Computed values

1. amorphous InGaZnO4, nearest metal to an H on metal at an O vacancy holding two H (charge +2): r2SCAN (remark: such values missed their lab check; a learned potential made the glass; some sites include a lasting rearrangement of the glass) maximum absolute ⁷¹Ga quadrupolar coupling constant C_Q among 6 sites where that atom is Ga 23.1 MHz, standard deviation (1σ) of the magnitude of the ⁷¹Ga quadrupolar coupling constant C_Q over 6 sites where that atom is Ga 4.8 MHz